DFT results

Ta (Im-3m, no. 229), Hf solute substituting for Ta at the edge dislocation with Burgers vector 1/2⟨111⟩, b = 1/2⟨111⟩, line direction ⟨112⟩, slip plane (110), defect spacing of 8.0 Å along the line
functional: DFT-PBEsol
nearest-neighbor distance of Hf in the bulk: 2.89 Å
Löwdin atomic charge on Hf (bulk): -0.05 e